DFT results

Q: What does r²SCAN give for a complex of a hydrogen interstitial defect and a titanium-for-silicon substitution in 4H-SiC (lowest formation energy configuration for each q) (remark: not checked against measurements)?
A: The defect relaxation volume in charge state -1 at E_F = E_VBM is 7.9 Å^3, the charge-state -1 relaxation volume, Fermi level pinned to the conduction band edge is 7.5 Å^3, the strain derivative of the defect formation energy, dE_f/dε, for biaxial tension in the (001) plane, q = -1, E_F at the VBM is -191 meV/%, the minimum ∂E_form/∂ε over orientations, uniaxial tension along [100] with lateral relaxation, charge state -1, Fermi level at E_v is -78 meV/% and the maximum strain derivative of the defect formation energy over orientations, uniaxial tension along [100], charge state -1, Fermi level at the VBM is -75 meV/%.

Task: estimate the HSE result for a complex of a sulfur-for-oxygen substitution and a sulfur-for-oxygen substitution in monoclinic HfO2 (P21/c) (lowest formation energy configuration for each q) (remark: not checked against measurements).
Answer: relaxation volume of the defect with charge 0 7.7 Å^3, strain derivative of the formation energy in charge state 0 under tensile biaxial strain in the (001) plane -504 meV/% and strain coefficient of the formation energy for uniaxial stress along [100], tension positive, charge state q = 0 -37 meV/%